am-InGaZnO4, O atom (neighbours Ga at 1.86 Å (which has 4 O), Zn at 1.93 Å (4 O), In at 2.11 Å (5 O)), defect-free, quenched sample 8, 1 eV broadening, energy scale calibrated to ZnO's measured peak by LAK with a full core hole on r²SCAN geometries (remark: not checked against measurements; a learned potential made the glass) -> σ_peak (O K-edge absorption, 1st of 3 peaks) 0.76 Mb, O K-edge XANES peak height (absolute cross section, 2nd of 3 peaks) 0.85 Mb, O K-edge XAS peak height (absolute cross section, 3rd of 3 peaks) 0.54 Mb